| crystal | space group | case | theory | result | lab value |
|---|---|---|---|---|---|
| HfTi3O8 | P3m1 | - | PBE | ρ 2.391 g cm⁻³; average nearest-neighbour interatomic distance 1.826 Å; unit-cell edge length a 6.042 Å | - |
| AgBa<sub>2</sub>Sb | Fm-3m | +1.5% biaxial strain in the (001) plane | PBEsol | ρ 5.933 g cm⁻³; average nearest-neighbour interatomic distance 3.579 Å; shortest center-to-vertex distance in the Sb coordination polyhedron 3.579 Å; longest Sb–X distance (X = first-shell neighbor) 3.579 Å; perpendicular strain ε<sub>⊥</sub> along the (001) normal -0.936 % | - |
| silver tantalate | R3c | - | PBE | ρ 8.982 g cm⁻³; average nearest-neighbour interatomic distance 2.090 Å; unit-cell edge length a 5.567 Å; cell length c 13.92 Å; mean distance d<sub>avg</sub> of the 6 nearest atoms from the Ag site 2.647 Å | a = 5.528, c = 13.716 Å (trigonal); AgTaO3 (perovskite type): density 9.244 g/cm³ (X-ray cell volume) |
| CrWO<sub>6</sub> | P4/n | - | PBE | ρ 4.852 g cm⁻³; average nearest-neighbour interatomic distance 1.726 Å; unit-cell edge length a 4.968 Å; cell length c 9.203 Å; mean distance d<sub>avg</sub> of the 5 nearest atoms from the Cr site 1.757 Å | - |
| ScBiFe2O6 | R3 | spins alternating (0001) planes | PBE | ρ 6.436 g cm⁻³; average nearest-neighbour interatomic distance 2.015 Å | - |
| B2 BePd | Pm-3m | - | PBE | ρ 8.466 g cm⁻³; average nearest-neighbour interatomic distance 2.450 Å; unit-cell edge length a 2.829 Å; mean distance d<sub>avg</sub> of the 8 nearest atoms from the Be site 2.450 Å | density 8.54 g/cm³ (X-ray density), a = 2.82 Å (CsCl type, 298 K) |
| Ca3P2 | P-3m1 | - | r²SCAN | ρ 2.274 g cm⁻³; average nearest-neighbour interatomic distance 2.877 Å; unit-cell edge length a 4.678 Å; cell length c 7.019 Å; mean first-shell distance at the Ca site 2.984 Å | Ca3P2 (trigonal, R3m): density 2.51 g/cm³ |
| SnTiCa<sub>2</sub>O<sub>6</sub> | P4/mmm | - | PBE | ρ 4.519 g cm⁻³; average nearest-neighbour interatomic distance 2.129 Å; unit-cell edge length a 5.617 Å; cell length c 3.991 Å; mean distance d<sub>avg</sub> of the 12 nearest atoms from the Ca site 2.814 Å | - |